First-principles data

tetragonal RbLiTeO4 in I-4
functional: r²SCAN
formation energy: -1.56 eV per atom

orthorhombic GePtS2Se2 in Imm2
functional: GGA-PBEsol
formation energy: -0.37 eV per atom

tetragonal HfZrCu in I4mm
functional: WC
formation energy: -0.14 eV per atom

hexagonal ScSe in P-6m2
functional: rSCAN
formation energy: -1.74 eV per atom

orthorhombic LaZnSi in Imma
functional: MACE-MPA-0 (machine-learned potential)
formation energy: -0.58 eV per atom

orthorhombic ordered In0.8Al0.2P0.2As0.8 in Imm2
functional: r2SCAN+rVV10
formation energy: -0.40 eV per atom

orthorhombic Ba2SrS3 in Immm
functional: GGA-PBEsol
formation energy: -2.16 eV per atom

rhombohedral BaMgAg2 in R-3m
functional: r2SCAN+rVV10+SOC
formation energy: -0.21 eV per atom

orthorhombic ordered Sc0.625Al0.375N in Pmmm
functional: r²SCAN
formation energy: -1.77 eV per atom

orthorhombic Ca2AlSi3 in Imm2
functional: PBEsol+SOC
remark: doubtful: it includes the strain energy of another functional's geometry
formation energy: -0.42 eV per atom

orthorhombic Ca2ZnSSe2 in Cmc2_1
functional: WC
remark: doubtful: it includes the strain energy of another functional's geometry
formation energy: -1.49 eV per atom

tetragonal CaZnSi in P4/nmm
functional: AM05
remark: doubtful: it includes the strain energy of another functional's geometry
formation energy: -0.41 eV per atom

trigonal ordered In0.5Ga0.5As in P3m1
functional: AM05
remark: doubtful: it includes the strain energy of another functional's geometry
formation energy: -0.25 eV per atom

AlB2-type HfB2
functional: GGA-PBEsol
formation energy: -1.08 eV per atom
expt.: formation enthalpy = -80 kcal/mol (298 K)

orthorhombic Pt5Zn in Cmmm
functional: GGA-PBEsol
formation energy: -0.23 eV per atom

ZrNiCuAl in F-43m
functional: r²SCAN
formation energy: -0.52 eV per atom